First-principles data

the reaction SiHCl3* → SiCl3* + H* on Ru/Si-terminated CsCl-type RuSi(110) precovered with 6.2 CO per nm², 0.97 nm² cell by rev-vdW-DF2 (remark: DFT didn't follow the whole path) -> d_TS(Si-H), breaking bond 1.58 Å, transition-state imaginary-mode wavenumber with immobile slab atoms, sign dropped 97 cm-1, net atomic Bader charges summed over the adsorbate in the transition state 0.00 e, zero-point vibrational energy correction to the forward reaction barrier -0.03 eV
SiH3Cl(ads) → SiH2Cl(ads) + H(ads) on Si-terminated CoSi2(111), PF3-precovered at 1.8 nm⁻², 1.12 nm² cell by rev-vdW-DF2 (remark: the saddle is mainly another motion than the bond's breaking; DFT didn't follow the whole path) -> d_TS(Si-H), breaking bond 1.55 Å, transition-state imaginary-mode wavenumber with immobile slab atoms, sign dropped 90 cm-1, net atomic Bader charges summed over the adsorbate in the transition state 0.03 e, zero-point vibrational energy correction to the forward reaction barrier -0.06 eV
SiHCl3* → SiCl3* + H* on Br-precovered, Si-terminated TaSi2(10-12) (7.9 Br/nm²), 1.53 nm² cell by rev-vdW-DF2 (remark: the layer has a lower arrangement that the search missed; the barrier may be too high, as the path starts above the reactants' lowest state; the surface itself rearranges; the layer rearranges into a higher form than its reference, and a lower one may exist; may include a further rebuilding of the surface) -> d_TS(Si-H), breaking bond 2.14 Å, transition-state imaginary-mode wavenumber with immobile slab atoms, sign dropped 272 cm-1, net atomic Bader charges summed over the adsorbate in the transition state -0.70 e, zero-point vibrational energy correction to the forward reaction barrier -0.11 eV